[HSE06] ZnSc2S4 [Fd-3m]: heat of formation = -1.81 eV/atom
[r2SCAN] Na3Fe4O8 (sodium iron oxide) [R-3m, no. 166]: heat of formation = -1.67 eV/atom
[r2SCAN] TiMo2C2 (titanium molybdenum carbide) [Pbcn, no. 60]: heat of formation = -0.47 eV/atom
[r2SCAN] Ti3P (titanium phosphide) [I-4, no. 82]: heat of formation = -0.91 eV/atom
[HSE06] alpha-Na2MoO4: heat of formation = -2.07 eV/atom; vs lab value: formation enthalpy = -2.25 eV/atom (298 K)
[r2SCAN+U] Zn2FeO3 [Cmc21]: heat of formation = -1.59 eV/atom
[r2SCAN] KZnN [P63/mmc]: heat of formation = -0.03 eV/atom
[r2SCAN] Ti3NTe [Cmcm]: heat of formation = -1.09 eV/atom
[r2SCAN+U] Pb2Fe5O9 (lead iron oxide) [C2/m, no. 12]: heat of formation = -1.52 eV/atom
[r2SCAN] CuCr2TeSe2Cl [P4_1, no. 76]: heat of formation = -0.73 eV/atom
[r2SCAN+U] LiV2O4 [P2/m]: heat of formation = -2.38 eV/atom
[r2SCAN+U] FeGaO3 [R3m]: heat of formation = -1.81 eV/atom
[r2SCAN+U] CoMnFeO4 (cobalt manganese iron oxide) [C2/c, no. 15]: heat of formation = -1.71 eV/atom
[r2SCAN+rVV10] Li9Pd2O4F5 [Immm, no. 71]: heat of formation = -2.35 eV/atom
[r2SCAN] NaSr4N2I3 [R-3m, no. 166]: heat of formation = -1.32 eV/atom
[r2SCAN] Na11Pd2Au7 [Cm]: heat of formation = -0.29 eV/atom